Simulation summary

Fe2Pd3CuAl6 (space group P-3m1), (11-20) surface by GGA-PBEsol -> electron work function 4.79 eV
FeCoNi4 (031) surface (space group Pmmm) by r²SCAN -> electron work function 4.95 eV
Hf2Ti3C4 (001) surface (space group C2/m) by r²SCAN -> electron work function 3.31 eV
Ti2NbSn (001) surface (space group P4_2/mmc) by r²SCAN -> electron work function 3.84 eV
Mn3Co2 (01-15) surface (space group R-3m) by r²SCAN -> electron work function 4.38 eV
MnCr2VTe6 (space group P-31m), (10-10) surface by r²SCAN -> electron work function 4.93 eV
RuGe2 (space group C2/m), (10-1) surface by r²SCAN -> electron work function 4.59 eV
CrRuP (210) surface (space group Pnma) by r²SCAN -> electron work function 4.54 eV
CoPd5Si2 (111) surface (space group P-1) by r²SCAN -> electron work function 4.59 eV
PdGaAl (02-21) surface (space group R-3m) by r²SCAN -> electron work function 4.17 eV
FeNi3 (20-21) surface (space group P6_3/mmc) by r²SCAN -> electron work function 4.77 eV
Nb2Mn3Be (02-21) surface (space group R-3m), ISPIN = 1 by GGA-PBEsol -> electron work function 4.54 eV
Ti4MnAl3 (201) surface (space group P4/mmm) by GGA-PBEsol -> electron work function 4.54 eV
VCo3Pd2 (013) surface (space group Pmmm) by r²SCAN -> electron work function 4.65 eV
CsRbCu4F12 (100) surface (space group I-4m2) by r²SCAN+rVV10 -> electron work function 7.25 eV
Mn3FeTiN4 (010) surface (space group Cmm2) by r²SCAN -> electron work function 3.82 eV
ScVTe2 (20-21) surface (space group P-3m1) by r²SCAN+rVV10 -> electron work function 4.20 eV
NbFe2C2 (11-1) surface (space group P-3m1) by r²SCAN -> electron work function 3.64 eV
WPt3 (213) surface (space group I4/mmm) by r²SCAN -> electron work function 5.22 eV
Ni5Pt2 (001) surface (space group C2/m) by r²SCAN -> electron work function 4.82 eV
CsAuSn2 (100) surface (space group Fd-3m) by r²SCAN -> electron work function 3.01 eV
Co2Rh (space group Pnma), (203) surface by GGA-PBEsol -> electron work function 5.06 eV
PbZr2O2 (space group I4/mmm), (103) surface by r²SCAN -> electron work function 3.82 eV
ZrIr2Pt (221) surface (space group P4/mmm) by r²SCAN -> electron work function 4.49 eV
NbTe5 (010) surface (space group Cmcm) by r²SCAN+rVV10 -> electron work function 4.37 eV
MgOs2O6 (10-10) surface (space group P321) by r²SCAN -> electron work function 5.47 eV
Sc3HfH8 (111) surface (space group Pm-3m) by r²SCAN -> electron work function 3.16 eV
CrTe2 (111) surface (space group Pa-3) by r²SCAN -> electron work function 5.17 eV
ScZrS2 (10-12) surface (space group P6_3/mmc) by r²SCAN+rVV10 -> electron work function 3.33 eV
W4Tc (space group R-3m), (02-21) surface by r²SCAN -> electron work function 4.22 eV
CoNiGe (space group P63/mmc), (11-24) surface by r²SCAN -> electron work function 4.68 eV
CoSi (010) surface (space group P2_1/c), ISPIN = 1 by r²SCAN -> electron work function 4.58 eV; vs measured: CoSi (P213): work function 4.87 eV (polycrystal)